Calculated properties

monoclinic HfO2 (No. 14), defect pair of a magnesium-on-hafnium substitution and a carbon-on-oxygen substitution, charge state +1, 3-fold coordinated O site, C1 symmetry
functional: HSE06 at r2SCAN's lattice
average C–O bond length over 2 bonds to the defect C: 1.414 Å

monoclinic ZrO2 (P21/c), C on O's site next to Mg on Zr's site, charge +4, at a 3-fold site of O, C1 symmetry
functional: PBEsol at r2SCAN's lattice
average C–O bond length over 2 bonds to the defect C: 1.272 Å

sapphire (Al2O3), defect pair of a calcium-on-aluminum substitution and a carbon-on-aluminum substitution, defect charge 0, C1 point symmetry
functional: HSE06 at r2SCAN's lattice
average C–O bond length over 2 bonds to the defect C: 1.264 Å